Calculated properties

Compound; Space group; Method; Density of states within about 0.2 eV of the Fermi energy [states/eV per atom]
LaZnAl; C2/m; HSE06; 0.580